Computed values

amorphous InGaZnO4, O atom (neighbours Ga at 1.87 Å (which has 4 O), Zn at 1.92 Å (3 O), Zn at 2.08 Å (4 O), Zn at 2.19 Å (5 O)), defect-free, quenched sample 8 by r2SCAN ΔSCF (remark: not checked against measurements; a learned potential made the glass) => core-level O 1s binding-energy shift (relative to its element's mean in the defect-free film) 0.36 eV